Computed values

With scalar-relativistic CCSD(T), we obtain for an isolated pair of neutral Ar and Fe atoms (lowest electronic state found, classical scattering by the repulsive part of the potential, by centre-of-mass energy) (remark: not checked against measurements; less sure, as one determinant describes the pair poorly) an elastic momentum-transfer cross section Qm at 100 eV of 3.13 Å², an elastic momentum-transfer cross section Qm at 300 eV of 1.81 Å², an elastic momentum-transfer cross section Qm at 1000 eV of 0.950 Å² and an elastic momentum-transfer cross section Qm at 3000 eV of 0.448 Å².
With scalar-relativistic MP2, we obtain for a free pair of neutral copper and tin atoms (lowest-lying state found, classical elastic scattering, repulsive part of the interaction, vs. relative kinetic energy) (remark: not checked against measurements) an elastic momentum-transfer cross section Qm at 100 eV of 4.34 Å² and an elastic momentum-transfer cross section Qm at 300 eV of 2.81 Å².
Calculations on an isolated pair of neutral Mo and Re atoms (lowest electronic state found, classical scattering by the repulsive part of the potential, by centre-of-mass energy) with scalar-relativistic r²SCAN (remark: not checked against measurements) yield an elastic momentum-transfer cross section Qm at 100 eV of 4.67 Å², an elastic momentum-transfer cross section Qm at 300 eV of 3.21 Å², an elastic momentum-transfer cross section Qm at 1000 eV of 1.93 Å² and an elastic momentum-transfer cross section Qm at 3000 eV of 1.08 Å².
With scalar-relativistic ωB97M-V, we obtain for a free pair of neutral chlorine and platinum atoms (lowest-lying state found, classical elastic scattering, repulsive part of the interaction, vs. relative kinetic energy) (remark: not checked against measurements) an elastic momentum-transfer cross section Qm at 100 eV of 4.06 Å², an elastic momentum-transfer cross section Qm at 300 eV of 2.60 Å², an elastic momentum-transfer cross section Qm at 1000 eV of 1.43 Å² and an elastic momentum-transfer cross section Qm at 3000 eV of 0.737 Å².
With scalar-relativistic MP2, we obtain for a free pair of neutral neon and krypton atoms (lowest-lying state found, classical elastic scattering, repulsive part of the interaction, vs. relative kinetic energy) (remark: the same calculation in r2SCAN missed its lab check on noble gases' repulsion below 80 eV) an elastic momentum-transfer cross section Qm at 100 eV of 3.06 Å², an elastic momentum-transfer cross section Qm at 300 eV of 1.75 Å², an elastic momentum-transfer cross section Qm at 1000 eV of 0.851 Å² and an elastic momentum-transfer cross section Qm at 3000 eV of 0.382 Å².
Calculations on a free pair of neutral boron and rhodium atoms (lowest-lying state found, classical elastic scattering, repulsive part of the interaction, vs. relative kinetic energy) with scalar-relativistic LDA (remark: not checked against measurements) yield an elastic momentum-transfer cross section Qm at 100 eV of 2.22 Å², an elastic momentum-transfer cross section Qm at 300 eV of 1.33 Å², an elastic momentum-transfer cross section Qm at 1000 eV of 0.617 Å² and an elastic momentum-transfer cross section Qm at 3000 eV of 0.268 Å².
With scalar-relativistic CCSD(T), we obtain for a free pair of neutral scandium and nickel atoms (lowest-lying state found, classical elastic scattering, repulsive part of the interaction, vs. relative kinetic energy) (remark: not checked against measurements) an elastic momentum-transfer cross section Qm at 100 eV of 2.99 Å², an elastic momentum-transfer cross section Qm at 300 eV of 1.84 Å², an elastic momentum-transfer cross section Qm at 1000 eV of 1.00 Å² and an elastic momentum-transfer cross section Qm at 3000 eV of 0.508 Å².
Calculations on a free pair of neutral sodium and antimony atoms (lowest-lying state found, classical elastic scattering, repulsive part of the interaction, vs. relative kinetic energy) with scalar-relativistic Hartree-Fock (remark: not checked against measurements) yield an elastic momentum-transfer cross section Qm at 100 eV of 3.68 Å², an elastic momentum-transfer cross section Qm at 300 eV of 2.22 Å², an elastic momentum-transfer cross section Qm at 1000 eV of 1.08 Å² and an elastic momentum-transfer cross section Qm at 3000 eV of 0.509 Å².